Simulation summary

Task: estimate the MACE-MPA-0+D3(BJ) (machine-learned potential) result for Cd2ZnSTe2 in P3m1.
Answer: enthalpy of formation -0.4 eV per atom

Task: estimate the LAK result for Mn3IrN in Pm-3m (remark: doubtful).
Answer: calculated bandgap 0.0 eV

Task: estimate the LAK result for rhombohedral ordered Hf0.4Zr0.6O2 in R-3m, no. 166 (uniaxially strained by -3% along [0001], zero transverse strain).
Answer: hole effective mass (harmonic mean over directions) 0.720 m_0

Q: What does r²SCAN give for a two-dimensional (2D) nanosheet of tin(II) sulfide (SnS) (biaxial strain ε_∥ = +3%) (remark: doubtful: it relaxed to a cell whose proportions differ from the given one's by over 8%)?
A: The EA is 3.0 eV.

Task: estimate the GFN1-xTB (tight binding) result for trigonal AlIn5P5As in P3m1, no. 156 (+0.8% strain applied along the [1-100] axis).
Answer: average volume per atom 26 Å³/atom

Task: estimate the GGA-PBEsol result for cubic scandium diiodide (ScI2) in Fm-3m, no. 225.
Answer: theoretical density 5.258 g/cm³, average nearest-neighbour interatomic distance 3.129 Å, lattice constant a 7.227 Å and ⟨d⟩ from the I site to its 4 NNs 3.129 Å

Task: estimate the HSE result for a two-dimensional (2D) nanosheet of GaSbSTe2 (remark: doubtful).
Answer: EA 5.1 eV

Q: What does PBE+D3 give for tetragonal InHgO2 in P4mm, no. 99?
A: The electronic DOS in a window of about ±0.2 eV centered on the Fermi energy is 0.351 states/eV per atom.

Q: What does MACE-MPA-0 (machine-learned potential) give for rhombohedral AlInO3 in R3, no. 146 (biaxial ε_∥ = +2.25%, (0001) plane)?
A: The total energy per atom referenced to zero strain is 14.72 meV atom⁻¹ and the half-trace of the in-plane stress tensor (compression negative) is 9.081 GPa.

Q: What does PBEsol+D3(BJ) give for tetragonal InLuN2 in P4/mmm, no. 123?
A: The electronic DOS in a window of about ±0.2 eV centered on the Fermi energy is 0.018 states/eV per atom.

Task: estimate the GGA-PBEsol result for rhombohedral Be2SeSO2 in R3m, no. 160.
Answer: enthalpy of formation -0.7 eV per atom

Q: What does DFT-LDA give for C15b AuBe5?
A: The electronic DOS in a window of about ±0.2 eV centered on the Fermi energy is 0.156 states/eV per atom.